{"compound": "interstitial hydrogen in an a-HfO2 stack contacted on both sides by TiN(001) electrodes, with an O excess of 5.2 nm⁻²", "system": "at interface 1, 6.1 Å from the electrode's outer plane, in amorphous HfO2, 8.6×10¹³ per cm²", "method": "r2SCAN", "remark": "one site in one model", "charge state of the defect when the electrode sets the Fermi level [e]": 1, "number of electrons transferred from the defect to the electrode (Bader)": 0.46, "net atomic charge of H from Bader analysis [e]": 0.63, "closest-neighbor bond length of the H atom, to O [Å]": 0.980}